tetragonal MnPt2Cu (P4/mmm) by r2SCAN -> highest magnetic moment on any atom 3.99 μ_B, μ_0M_s 0.00 T, absolute DOS spin polarization at EF 0.0 %, energy of the lowest non-ferromagnetic order relative to the ferromagnetic state -186 meV per magnetic atom